the N2–ScSi(010) adsorption system (scandium/silicon surface termination, Miller indices in the c < a < b setting) was studied in rev-vdW-DF2, where its nearest surface Sc distance from adsorbate N equals 2.19 Å and its length of the N–N bond in the adsorbed state equals 1.18 Å.